Simulation summary

otherwise H-passivated Si(001)-2×1 surface with rebonded SB steps, reaction Si2H6(g) → Si2H5* + H* (dissociative adsorption; Si2H5 goes to the Ge atom and H to the Si atom) at two neighbouring rebonded atoms at a step's foot (bare Si and bare Ge), surface cell area 4.73 nm² | r2SCAN+rVV10 | R(Si-Ge) in the transition-state geometry, new bond 3.17 angstrom | R(H-Si) in the transition-state geometry, new bond 1.74 angstrom | transition-state interatomic distance of the Si–H bond broken in the reaction 1.64 angstrom | lower bound on the imaginary frequency of the transition state 48 cm⁻¹